When BiTeCl (space group P6_3mc) (under uniaxial strain of +1.5% in the [0001] direction) is calculated with r2SCAN+D3(BJ), the hole effective mass (harmonic mean over directions) is 0.827 m0, the strain energy E_s is 0.426 meV per atom and the uniaxial stress (tension positive) is 0.270 GPa.

When Mg4SnSiO8 (space group P3m1) is calculated with DFT (r2SCAN), the hole effective mass (harmonic mean over directions) is 3.610 m0.

We ran vdW-DF-cx on ordered AlP0.5As0.5 (space group R3m) and found that its hole effective mass (harmonic mean over directions) is 0.306 m0.

When KBiO2 (space group R-3m) is calculated with DFT (LDA), the hole effective mass (harmonic mean over directions) is 2.589 m0.

When Sn2CSiO8 (space group C2) is calculated with DFT (PBE) (remark: doubtful), the hole effective mass (harmonic mean over directions) is 6.064 m0.

We ran r2SCAN+D3(BJ) on TaMo2ReS8 (space group Pmm2) and found that its hole effective mass (harmonic mean over directions) is 0.734 m0.

When ordered Ga0.5Al0.5P (space group P3m1) is calculated with DFT (PBE), the hole effective mass (harmonic mean over directions) is 0.324 m0.

Measurements on unstrained CrSi2 (C40, P6222) find a hole mass of 5 m_e (density-of-states, approximate). When C40 CrSi2 (+2.4% [0001] uniaxial strain, lateral dimensions fixed) is calculated with DFT (PBEsol), the hole effective mass (harmonic mean over directions) is 1.104 m0, the strain energy E_s is 8.370 meV per atom and the uniaxial stress (tension positive) is 9.443 GPa.